Simulation summary

- GaYCl6 (R-3): GGA-PBEsol cell volume per atom 24 Å³/atom
- CrLiCs2H6 (P-3m1), no spin: SOGGA cell volume per atom 16 Å³/atom
- NiPdCoSi6 (P3m1): HSE06 density of states N(E) averaged over approximately E_F ± 0.2 eV 0.126 states/eV per atom
- ordered Si0.5Sn0.5 (Cm): r²SCAN smallest first-neighbour distance of tin 2.526 Å, longest Sn bond length in the first coordination shell 2.820 Å